Calculated properties

According to WC, monoclinic SrCuBiSe<sub>3</sub> (P2<sub>1</sub>/m) has a theoretical bandgap of 0.5 eV.
According to HSE06 hybrid DFT, orthorhombic CsRb<sub>2</sub>MgI<sub>5</sub> (Immm) has a theoretical bandgap of 3.9 eV.